{"formula": "rutile (TiO2)", "case": "Ag_Ti center, charge +1, atom: Ag with 6 O at 1.99 to 2.00 Å, part of the defect", "xc": "r2SCAN", "remark": "metastable, as the same atoms form a lower defect", "QTAIM atomic charge of Ag in the ground state [e]": 1.53}
{"formula": "single Hf atom adsorbed at the B step edge (triangular microfacet) of Ag(111)", "xc": "RPBE", "remark": "the adatom is metastable, as it's lower once it enters or rearranges the surface", "E_step − E_terrace (adatom at the lower step edge) [eV]": -0.832}
{"formula": "a-Ga-Zn-O (cation ratio Ga:Zn = 1:1)", "case": "O atom (bonded to 2 Ga and 1 Zn; 2.98 Å from the defect) at an O vacancy holding two H (charge +2; as one H on metal and a hydroxyl; the missing O was bonded to 1 Ga and 2 Zn; nearest metals Ga at 1.7 Å, Zn at 2.1 Å, Zn at 2.1 Å, Zn at 2.9 Å and Zn at 3.8 Å)", "xc": "LAK on r²SCAN geometries", "remark": "such values missed their lab check; a learned potential made the glass", "electric quadrupole coupling constant C_Q of the O-17 nucleus [MHz]": 4.47}
{"formula": "bare m-ZrO2(-111) surface", "case": "C atom (bonded to H and 2 C; one of 3 alike) of intact adsorbed pyridine, coverage 0.75 per nm²", "xc": "PBEsol ΔSCF on r²SCAN+rVV10 geometries", "remark": "not checked against measurements", "C 1s core-level shift with respect to C with H and 2 C neighbors in free pyridine, mean over 3 such atoms [eV]": -0.06}
{"formula": "migration of the O atom from a deeper site toward the Si-terminated (10-12) surface of NbSi2", "case": "the most weakly bound atom of an adsorbed layer of 4.9 O atoms/nm² (5 per cell), with the others left on the surface, from its most stable site 2.15 to 4.3 Å deep to that up to 2.15 Å deep", "xc": "rev-vdW-DF2", "remark": "not checked against measurements; not the effective barrier, as the route passes a lower minimum that would trap the atom", "energy of the saddle point relative to the starting site, without zero-point energy [eV]": 0.75}
{"formula": "α-cristobalite SiO2 (101) with silanol number αOH = 4.9 nm⁻² (single silanols)", "case": "C atom (in C9H17N2O3Ti; bonded to H, 2 C and Ti) of the adsorbed product of the step O-Ti(C5H5)(NMe2)2* + O3 → O-Ti(NMe2)2(C5H5O3)* (earlier: TiCp(NMe2)3 binds at O-H and loses NMe2 as HNMe2), coverage 0.61 per nm²", "xc": "r²SCAN ΔSCF on r²SCAN+rVV10 geometries", "remark": "its lab check passed, but had no case like this; the product may have lower forms", "C 1s binding energy (referenced to the vacuum level of the adsorbate-free surface, calibrated to one measured line) [eV]": 289.44}
{"formula": "polar Pca2_1 Hf0.5Zr0.5O2(001) slab between the Ta faces of two TaN(111) electrodes shorted together", "case": "8 cation planes thick, ordered alloy, rock-salt TaN strained to fit the film, abrupt single-domain model, polarization counted from cubic fluorite, with 1 O removed for each outermost cation at its top interface, polarized away from the top interface", "xc": "RPBE on r²SCAN+rVV10 geometries", "remark": "not checked against measurements", "Ez in the film (+z along the out-of-plane polarization) [MV/cm]": 1.9}
{"formula": "cubic RuAl", "sg": "Pm-3m", "case": "Re randomly substituted for Al, 11.8 per 100 lattice sites, or 24% of the Al sites", "xc": "PBEsol", "DOS at EF [states/(eV atom)]": 0.41}
{"formula": "a-In-Zn-O (cation ratio In:Zn = 1:2)", "case": "O atom (bonded to 2 In and 2 Zn; 2.87 Å from the defect) at an O vacancy with two H 4.1 and 4.2 Å away (charge 0; as two H on metals; the missing O was bonded to 4 In; the metals nearest to the vacant site are In at 2.3 Å, In at 2.6 Å, In at 2.6 Å, In at 2.8 Å and Zn at 3.0 Å)", "xc": "LAK on r²SCAN geometries", "remark": "such values missed their lab check; a learned potential made the glass; the sign means little, as η is near 1", "electric quadrupole coupling constant C_Q of the O-17 nucleus [MHz]": -2.51}
{"formula": "bare GaSb(110)", "case": "etch step CH3F(g) → CH3 (on 1 Sb) + F (on 1 Ga) (CH3F breaking its C-F bond), 1.58 nm² cell", "xc": "r²SCAN+rVV10", "μ⊥(TS) − μ⊥(initial surface) per cell, positive toward the vacuum [e Å]": 0.07, "change in outward dipole moment per cell from the initial surface to the adsorbed products [e Å]": -0.07}
{"formula": "NH2/NH-terminated a-Si3N4 (4.3 NH2 nm⁻², 4.3 NH nm⁻²)", "case": "etch step (*N)SiF3 + HF(g) + H2O(g) → *NH + H2O(g) + SiF4(g) (HF breaking the last Si-N back bond, with H2O as the proton's relay; once the site has reacted with 2 HF), at the Si that starts bonded to F at 1.58, F at 1.58, F at 1.58 and N at 1.67 Å, whose 1.67 Å bond breaks, 1.16 nm² cell", "xc": "r²SCAN+rVV10", "remark": "not checked against measurements; a proton is already shared or passed in the adsorbed state; one patch of a glass that a learned potential made; one site of one small amorphous model; the surface is metastable, as it has a lower form", "energy change on co-adsorbing the two unreacted molecules (negative means bound) [eV]": -1.45}
{"formula": "oxygen interstitial near the heterointerface of an amorphous Al2O3 film on amorphous In3GaZn2O8", "case": "1.4 Å into the amorphous Al2O3 from interface 2, bonded to 1 Al + 2 O at charge +2, bonded to 3 Al + 1 In at charge -2", "xc": "HSE06", "remark": "one site in one model; this method missed its lab check", "isotropic O-17 hyperfine coupling constant of the atom with the largest spin density, charge state +1 [MHz]": -53.3}
{"formula": "CoSi", "sg": "P213", "case": "B20 structure, in shear on (001) along [110], other stresses relaxed", "xc": "RPBE", "true shear stress at a shear strain of 1.4% [GPa]": 1.61, "true shear stress at a shear strain of 3.5% [GPa]": 4.04, "true shear stress at a shear strain of 7% [GPa]": 7.91, "true shear stress at a shear strain of 10.5% [GPa]": 11.5, "true shear stress at a shear strain of 14% [GPa]": 14.6, "true shear stress at a shear strain of 17.5% [GPa]": 17.1}
{"formula": "vapor-phase oxidative addition (OA) step IrH(CO)3 + CH3CH2I → IrH(C2H5)I(CO)3", "xc": "ωB97X-D3(BJ)", "carbon–iodine distance across the broken bond in the product [Å]": 3.42, "C–I Mayer bond order in the product (broken bond)": 0.03, "length of the new iridium–carbon bond in the reaction product [Å]": 2.16, "Ir-C Mayer BO (bond formed, product)": 0.77, "length of the new iridium–iodine bond in the reaction product [Å]": 2.71, "Ir-I Mayer BO (bond formed, product)": 0.61}
{"formula": "entrance-channel complex of the gas-phase WO(NH2)2F2 + NH3 → WO(NH2)3F + HF protolysis", "case": "singlet", "xc": "ωB97X-D3(BJ)", "W–F distance (bond broken in the reaction) [Å]": 1.92, "tungsten-fluorine bond order from Mayer analysis for the bond that the reaction breaks": 0.85, "H–N distance (bond broken in the reaction) [Å]": 1.02, "hydrogen-nitrogen bond order from Mayer analysis for the bond that the reaction breaks": 0.96, "W-N bond distance (bond that forms during the reaction) [Å]": 2.31, "MBO of the W–N bond that forms in the reaction": 0.42}
{"formula": "reaction CH4* → CH3* + H* on Ni-terminated δ-Ni2Si(100) (axes b < a < c) precovered with 7.6 CH3 per nm²", "case": "1.05 nm² cell", "xc": "harmonic transition-state theory on RPBE//rev-vdW-DF2", "remark": "the layer rearranges into a higher form than its reference, and a lower one may exist; the search may have missed a lower arrangement of the layer", "log10 of the forward rate coefficient in s⁻¹ at 200 °C": -16.7, "log10 of the forward rate coefficient in s⁻¹ at 300 °C": -12.0, "log10 of the forward rate coefficient in s⁻¹ at 400 °C": -8.7, "log10 kb (s⁻¹ per site, unit coverages) at 300 °C": 11.8, "log10 of the probability of reaction per impinging gas molecule at 300 °C, provided the layer does not block it": -25.3}
{"formula": "pristine β-Ga2O3(010)", "case": "band of the antisymmetric N-C stretch of CH3 bonded to N (mixed with the skeletal bend at Ga bonded to N and three O; one mode per cell) at the reacting site after the step SiMe3(NMe2) → SiMe3* + NMe2*, 1.4 nm² cell", "xc": "rev-vdW-DF2", "remark": "not checked against measurements; the product may have lower forms", "IR intensity per cell from the dynamic dipole normal to the surface [km/mol]": 0.1}
{"formula": "BN", "case": "knocked-on nitrogen atom, hexagonal BN structure, bonded to 3 B, 192-atom cell at 0 K, at r2SCAN+rVV10's lattice, kicked along [-0.1 -0.52 0.62 1], 77° from pointing at a bonded neighbour, on a line that passes 1.2 Å from the B atom 3.0 Å ahead, one trajectory after a recoil of 24.8 eV", "xc": "PBEsol on r²SCAN geometries", "remark": "not checked against measurements", "stored energy of the relaxed damage [eV]": 8.78}
{"formula": "gas-phase dissociative ionization e⁻ + Pt(CO)2(NCMe) → Pt(CO)2⁺ + MeCN + 2 e⁻", "case": "NCMe: acetonitrile", "xc": "r²SCAN-D4//ωB97X-D3(BJ)", "remark": "not checked against measurements", "reaction threshold energy from thermochemistry at 0 K [eV]": 9.95}
{"formula": "hydrogenated amorphous silicon carbide (SiC:H) with 42% H (modelled as Si40C44H60)", "case": "reaction Si-C + H2S → Si-SH + H-C of one molecule with one Si-C bond, at one 1.9 Å bond picked for a low transition state, with the attacked Si bonded to 4 C, and the leaving C to 4 Si at angles of 86°, 121° and 122° to the bond", "xc": "PBE0-D3(BJ) on r²SCAN+rVV10 geometries", "remark": "not checked against measurements; the glass is a bond-switching model", "E(pre-reaction complex) − E(empty glass) − E(free molecule) [eV]": 0.16}
{"formula": "Al(CH3)3 adsorbed on Rh(111) precovered with 2.5 Me-amd per nm²", "case": "1.57 nm² cell, Me-amd: N,N'-dimethylacetamidinate", "xc": "RPBE//rev-vdW-DF2", "remark": "the same calculation in rev-vdW-DF2 missed its lab check on clean surfaces; an adsorbed state may be short-lived; the clean surface's cell may differ in width", "change in adsorption energy relative to the clean surface (positive = weaker binding) [eV]": 1.73}
{"formula": "excess Ta atom in non-crystalline In2O3", "case": "charge +5, mean over cells", "xc": "DD-PBE0 on r²SCAN geometries", "remark": "not checked against measurements; a learned potential made the glass; a saddle is unconfirmed; a lower path may be missing", "barrier to diffuse 10 Å from its lowest-energy site [eV]": 7.40}
{"formula": "a-In-Ga-O (cation ratio In:Ga = 1:1)", "case": "Ga atom (bonded to 5 O; 3.69 Å from the defect) at an O vacancy holding one H (charge +1; as H on metal; the missing O was bonded to 3 Ga; nearest metals Ga at 1.7 Å, Ga at 2.0 Å, Ga at 2.3 Å, Ga at 3.3 Å and In at 3.5 Å)", "xc": "r2SCAN", "remark": "not checked against measurements; a learned potential made the glass; without the cell's charged background, about 0.2 eV higher per unit of positive charge; with the core hole its sign may differ", "initial-state Ga 1s core-level binding energy shift relative to the Ga average in the defect-free film [eV]": -0.07, "Ga 1s binding energy shift without final-state effects, relative to the same atom in the absence of the defect [eV]": 0.17}
{"formula": "reaction of Sc(OH)F(H2O)–OSc(OH)2(H2O) (model compound for Sc2O3) with HF and the H3O⁺ ion that cleaves the Sc–O linkage in water", "case": "3 further explicit waters, etchant at 1 mol/L, its parts already together, a path on which the metal first binds the new group", "xc": "ωB97M-V/C-PCM//B3LYP-D4", "remark": "this method missed its lab check; includes the metal's uptake of water; the metal may hold too few waters; forms with a further bridge, which can be much lower, were left out", "G(reactant complex) − G(separated reactants) at 25 °C [kJ mol⁻¹]": -209.9, "Gibbs free energy of TS2 (Sc–O bond cleavage) relative to the separated reactants at 25 °C [kJ mol⁻¹]": -205.9}